[DFT (PBE)] thortveitite-type In2Ge2O7 (1 1 0) surface, 15.9 Å thick film: surface energy = 0.77 J/m2
[DFT (PBE)] Y-Au-Zn compound YAuZn4 (P6/mmm): density of states within about 0.2 eV of the Fermi level = 0.397 states/eV per atom
[revPBE] α-ZrSi (Pnma), Al_Si defect, doped with 25% aluminum and biaxially strained by -1.6% in the (001) plane: density of states within about 0.4 eV of the Fermi level = 0.376 states/eV per atom
[DFT (PBE)] Co3S4 (Fd-3m), Se substituting for S, 6.25% Se: density of states within about 0.4 eV of the Fermi level = 0.650 states/eV per atom